DFT results

crystal & system & theory & remark & (+2/0) charge transition level above the a-In$_3$GaZn$_2$O$_8$ VBM [eV] \\
\hline
near-interface oxygen vacancy in a-HfO$_2$/a-In$_3$GaZn$_2$O$_8$ & a-HfO$_2$ side, 1.1 Å from interface 1, local coordination 2 Hf + 1 Zn & r²SCAN & one site in one model; one charge is only metastable; a lower structure may be missing; the same calculation in HSE06 missed its lab check & 2.01 \\